* monoclinic YSiSe3 in P2_1/c: r2SCAN+rVV10 mass per unit volume 4.89 g cm⁻³, decomposition energy ΔE_d (compound minus competing phases) 5 meV atom⁻¹, energy of cohesion 4.77 eV per atom
* In2Ga4O9 in P-3c1: HSE06 with spin-orbit coupling where it matters, over all directions conduction-band effective mass 0.24 mₑ